{"formula": "tetragonal Ag2CuGaSe4", "sg": "I-4", "xc": "DFT-r2SCAN", "K0 [GPa]": 62}
{"formula": "rhombohedral BiTe3Y", "sg": "R3m", "xc": "r²SCAN+rVV10", "K0 [GPa]": 30}
{"formula": "tetragonal CoNbTi4", "sg": "P4/mmm", "xc": "DFT-r2SCAN", "K0 [GPa]": 134}
{"formula": "tetragonal AlMnPt6", "sg": "P4/mmm", "xc": "DFT-r2SCAN", "K0 [GPa]": 236}
{"formula": "hexagonal AgDySi", "sg": "P-62m", "xc": "DFT-r2SCAN", "K0 [GPa]": 97}
{"formula": "tetragonal CuNdSb2", "sg": "P4/nmm", "xc": "DFT-r2SCAN", "K0 [GPa]": 74}
{"formula": "Sc2O2(SeO3)", "sg": "P21/c", "xc": "DFT-r2SCAN", "K0 [GPa]": 94}
{"formula": "monoclinic Ag2Cr2NiSe6", "sg": "C2/m", "xc": "DFT-r2SCAN", "K0 [GPa]": 58}
{"formula": "tetragonal CeSbTe", "sg": "P4/nmm", "xc": "r²SCAN+rVV10", "K0 [GPa]": 59}
{"formula": "tetragonal CoGaMn", "sg": "I4mm", "xc": "DFT-r2SCAN", "K0 [GPa]": 157}
{"formula": "monazite-type AsLaO4", "sg": "P21/c", "xc": "DFT-r2SCAN", "K0 [GPa]": 106}
{"formula": "tetragonal As4GaSiZn2", "sg": "I-42m", "xc": "DFT-r2SCAN", "K0 [GPa]": 72}